{"compound": "SnPd2Mg8", "space_group": "C2/m, no. 12", "method": "r2SCAN", "calculated band gap [eV]": 0.00}
{"compound": "L12 InNi3", "method": "r2SCAN", "unscreened plasma frequency [eV]": 4.52, "rms Fermi velocity ⟨v_F²⟩^(1/2) [×10⁵ m/s]": 3.93, "bulk resistivity × electron mean free path [×10⁻¹⁶ Ω m²]": 11.4, "spin polarization of the current [%]": 10}
{"compound": "In5TiSc6", "space_group": "Cmmm, no. 65", "method": "r2SCAN", "Ti-site Vzz [×10²¹ V/m²]": -0.39, "EFG asymmetry parameter η at the Ti site": 0.77, "Ti quadrupolar coupling constant CQ (absolute value) [MHz]": 2.35, "highest ν_NQR(Ti) [MHz]": 0.471}
{"compound": "LaAgCsCl5", "space_group": "C2/c, no. 15", "method": "r²SCAN+rVV10", "electron DOS effective mass [m_0]": 5.1, "Nc at 300 K [cm^-3]": 2.9e+20, "energy of the next conduction band above the lowest one [eV]": 0.00, "effective mass (holes) [m_0]": 4.6, "density-of-states mass md* for holes [m_0]": 3.5, "VB effective density of states at 300 K [cm^-3]": 1.6e+20}
{"compound": "Co2NbSn", "space_group": "Fm-3m", "method": "r2SCAN", "average net Bader charge per Co atom [e]": -0.49, "average net Bader charge per Nb atom [e]": 0.98, "average net Bader charge per Sn atom [e]": -0.01}
{"compound": "Fr2SiP2", "space_group": "Ibam, no. 72", "method": "r²SCAN+rVV10", "electron DOS effective mass [m_0]": 1.1, "Nc at 300 K [cm^-3]": 2.7e+19, "energy of the next conduction band above the lowest one [eV]": 0.11, "effective mass (holes) [m_0]": 0.94, "density-of-states mass md* for holes [m_0]": 1.1, "VB effective density of states at 300 K [cm^-3]": 2.8e+19}
{"compound": "Rb3Cs2Cl5", "space_group": "C2/m, no. 12", "method": "r²SCAN+rVV10", "electron DOS effective mass [m_0]": 0.47, "Nc at 300 K [cm^-3]": 8e+18, "energy of the next conduction band above the lowest one [eV]": 1.04, "effective mass (holes) [m_0]": 6.3, "density-of-states mass md* for holes [m_0]": 6.3, "VB effective density of states at 300 K [cm^-3]": 3.9e+20}
{"compound": "Sc7Cu2Te2", "space_group": "Imm2", "method": "r2SCAN", "unscreened plasma frequency [eV]": 2.19, "rms Fermi velocity ⟨v_F²⟩^(1/2) [×10⁵ m/s]": 2.33, "bulk resistivity × electron mean free path [×10⁻¹⁶ Ω m²]": 25.9, "minimum plasma frequency [eV]": 1.07, "Drude plasma energy (maximum over directions) [eV]": 3.46, "product of bulk resistivity and mean free path (ρ0λ) along the optimal axis [×10⁻¹⁶ Ω m²]": 11.3}
{"compound": "SnNiBa", "space_group": "P2_1/c, no. 14", "method": "r2SCAN", "reflectance at 450 nm [%]": 40, "reflectance at 550 nm [%]": 44, "reflectance at 633 nm [%]": 46, "reflectance at 650 nm [%]": 47}
{"compound": "SnPd3Sb", "space_group": "Cm, no. 8", "method": "r2SCAN", "nearest-neighbour bond length d(Pd–Sn) [Å]": 2.57, "nearest-neighbour bond length d(Pd–Sb) [Å]": 2.68}
{"compound": "calcium lanthanum sulfide (CaLa2S4)", "space_group": "I-42d, no. 122", "method": "r2SCAN", "electron effective mass [m_0]": 0.83}
{"compound": "BiLa3Te6", "space_group": "Cmc2_1, no. 36", "method": "r²SCAN+rVV10", "volume [A^3/atom]": 37.1}
{"compound": "Ga4Co2Fe", "space_group": "I4/mmm, no. 139", "method": "r2SCAN", "ΔHf [eV per atom]": -0.12}
{"compound": "Pd7Ge", "space_group": "Fm-3m", "method": "r2SCAN", "stiffness coefficient c11 [GPa]": 210, "stiffness coefficient c12 [GPa]": 169, "stiffness coefficient c44 [GPa]": 62.9}
{"compound": "Ga3Cr4V2C3", "space_group": "C2/c, no. 15", "method": "r2SCAN", "n(V 3d) per atom summed over filled states": 3.9, "mean energy of the filled vanadium 3d states measured from the Fermi level [eV]": -2.69, "n(Cr 3d) per atom summed over filled states": 5.1, "mean energy of the filled chromium 3d states measured from the Fermi level [eV]": -2.60, "n(Ga 4s) per atom summed over filled states": 1.1, "mean energy of the filled gallium 4s states measured from the Fermi level [eV]": -6.74}
{"compound": "NiCuCs2Cl6", "space_group": "I4/mmm, no. 139", "method": "r²SCAN+U+rVV10", "Cs-site Vzz [×10²¹ V/m²]": 1.18, "EFG asymmetry parameter η at the Cs site": 0.00, "Cs quadrupolar coupling constant CQ (absolute value) [MHz]": 0.098, "highest ν_NQR(Cs) [MHz]": 0.021, "Cu-site Vzz [×10²¹ V/m²]": -12.4, "EFG asymmetry parameter η at the Cu site": 0.00}
{"compound": "Mn2K3Br2Cl5", "space_group": "I4/mmm, no. 139", "method": "r²SCAN+U+rVV10", "electron effective mass [m_0]": 2.50}
{"compound": "Na2CdNiF6", "space_group": "P21/c", "method": "r²SCAN+U", "nearest-neighbour bond length d(Ni–F) [Å]": 2.00, "nearest-neighbour bond length d(Cd–F) [Å]": 2.20, "nearest-neighbour bond length d(Na–F) [Å]": 2.27}
{"compound": "AmAgRaTe3", "space_group": "Cmcm, no. 63", "method": "r²SCAN+rVV10", "density of states at the Fermi energy including spin-orbit interaction [per eV per atom]": 0.65}
{"compound": "La2MgNi4Sb3", "space_group": "P-4m2", "method": "r2SCAN", "density [g/cm³]": 7.56}
{"compound": "C19H15N3O3", "space_group": "P-1, no. 2", "method": "r²SCAN+rVV10", "E_above_hull [meV per atom]": 302, "atomization energy per atom [eV per atom]": 5.16, "density [g/cm³]": 1.48}
{"compound": "NiMgSc", "space_group": "Cmcm, no. 63", "method": "r2SCAN", "mean Bader basin volume V_Bader of Sc [Å3]": 12.3, "mean Bader basin volume V_Bader of Mg [Å3]": 19.3, "mean Bader basin volume V_Bader of Ni [Å3]": 24.1}
{"compound": "fransoletite (Ca3Be2(HPO4)2(PO4)2·4H2O)", "method": "r2SCAN", "nearest-neighbour bond length d(H–O) [Å]": 0.98, "nearest-neighbour bond length d(P–O) [Å]": 1.52, "nearest-neighbour bond length d(Be–O) [Å]": 1.59, "nearest-neighbour bond length d(Ca–O) [Å]": 2.28}
{"compound": "HfCu2Na2Se4", "space_group": "C2/m, no. 12", "method": "HSE06", "calculated band gap [eV]": 0.62}
{"compound": "Lu2Nb2O7", "space_group": "Fd-3m", "method": "r2SCAN", "400–700 nm absorption cross section per volume of a sphere in water in the small-particle limit [μm²/μm³]": 4.1, "700–1350 nm absorption cross section per volume of a sphere in water in the small-particle limit [μm²/μm³]": 3.5}
{"compound": "AgRhBaSb2", "space_group": "P4/nmm, no. 129", "method": "r²SCAN+rVV10", "real part of the relative permittivity at 633 nm": -1.5, "imaginary part of the dielectric constant at a wavelength of 633 nm": 8.1}
{"compound": "Cr2GaSe4", "space_group": "Fd-3m, no. 227", "method": "r2SCAN", "n(Ga 4s) per atom summed over filled states": 1.2, "mean energy of the filled gallium 4s states measured from the Fermi level [eV]": -7.90, "n(Ga 4p) per atom summed over filled states": 1.6, "n(Cr 3d) per atom summed over filled states": 4.7, "mean energy of the filled chromium 3d states measured from the Fermi level [eV]": -2.93, "n(Se 4p) per atom summed over filled states": 4.6}
{"compound": "TiY2Rb2Se6", "space_group": "C2/m, no. 12", "method": "r²SCAN+rVV10", "electron DOS effective mass [m_0]": 4.1, "Nc at 300 K [cm^-3]": 2.1e+20, "energy of the next conduction band above the lowest one [eV]": 0.06, "effective mass (holes) [m_0]": 0.60, "density-of-states mass md* for holes [m_0]": 1.2, "VB effective density of states at 300 K [cm^-3]": 3.3e+19}
{"compound": "Ga3MgEu", "space_group": "I-4m2, no. 119", "method": "r2SCAN", "Eu magnetic moment [μB]": 6.83}
{"compound": "KCs3H4", "space_group": "Cmmm, no. 65", "method": "r²SCAN+rVV10", "nearest-neighbour bond length d(K–H) [Å]": 2.94, "nearest-neighbour bond length d(Cs–H) [Å]": 3.07}
{"compound": "Al7Ag5", "space_group": "Pm, no. 6", "method": "r2SCAN", "nearest-neighbour bond length d(Ag–Al) [Å]": 2.75, "nearest-neighbour spacing d(Al–Al) [Å]": 2.77, "nearest-neighbour spacing d(Ag–Ag) [Å]": 2.80}
{"compound": "Ga2RhHf6", "space_group": "P-62m, no. 189", "method": "r2SCAN", "unscreened plasma frequency [eV]": 3.78, "rms Fermi velocity ⟨v_F²⟩^(1/2) [×10⁵ m/s]": 3.36, "bulk resistivity × electron mean free path [×10⁻¹⁶ Ω m²]": 13.0, "minimum plasma frequency [eV]": 2.31, "Drude plasma energy (maximum over directions) [eV]": 5.67, "product of bulk resistivity and mean free path (ρ0λ) along the optimal axis [×10⁻¹⁶ Ω m²]": 6.85}